Calculated properties

amorphous SiO2 surface with an OH density of 4.1 nm⁻², reaction [C6H4N3]* + MoCl5 → Cl* + [C6H4N3]MoCl4 at a full inhibitor layer of benzotriazole (bound by benzotriazole + OH* → C6H4N3* + H2O; 2.1 per nm²), less one molecule per cell,, surface cell area 1.45 nm²
functional: HSE06-D3(BJ)//r2SCAN+rVV10
remark: not checked against measurements; from a constrained structure, not a true saddle; one patch of a glass that a learned potential made; the reference layer relaxed to a lower form; the slab has a lower form
transition-state energy (relative to the separated reactants): 0.90 eV
activation barrier (from the adsorbed state): 1.91 eV